Formula; Space group; Theory; Result
Ca5Si7; P-62m; r2SCAN; "states at the Fermi level per eV per atom of its element (Ca 3d) 0.26; states at the Fermi level per eV per atom of its element (Si 3p) 0.16"
tetragonal BiCsEu; P4/nmm, tetragonal; r²SCAN+rVV10; "shear modulus 6.8 GPa; Young's modulus 17.9 GPa; Poisson ratio 0.32; density 5.80 g/cm³; hydrostatic bulk modulus 16.3 GPa; universal anisotropy index 1.3"